{"formula": "monoclinic Sn₃GeS₈", "sg": "C2", "xc": "r2SCAN", "mean electronic relative permittivity": 5.101, "long-wavelength refractive index (mean over directions)": 2.259}
{"formula": "Re2GaC", "sg": "R3m", "xc": "optPBE-vdW", "density of states within about 0.2 eV of the Fermi level [states/eV per atom]": 0.821, "mean Fermi velocity [10⁵ m/s]": 3.398}
{"formula": "rhombohedral IrKSe₂", "sg": "R3̄m", "xc": "RS-DDH", "computed band gap [eV]": 1.68}
{"formula": "alpha-CdSO₄", "case": "at 8 GPa", "xc": "SCAN+rVV10", "computed smallest direct gap [eV]": 4.810}
{"formula": "double perovskite TaAlSr₂O₆", "sg": "Fm3̄m", "case": "at 2 GPa", "xc": "vdW-DF-C09", "volume [Å³/atom]": 11.7}
{"formula": "tetragonal CaCs₂H₄", "sg": "I4/mmm", "xc": "OFR2", "energy of formation [eV/atom]": -0.42}
{"formula": "tetragonal Al₂CaTe₄", "sg": "P4/nbm", "case": "+0.5% biaxial strain parallel to (001)", "xc": "PBEsol", "remark": "without LO-TO splitting", "top optical phonon [cm-1]": 362}
{"formula": "rhombohedral GaAuO₂", "sg": "R3̄m", "case": "at 10 GPa", "xc": "HSE06", "change in volume [%]": -5.072}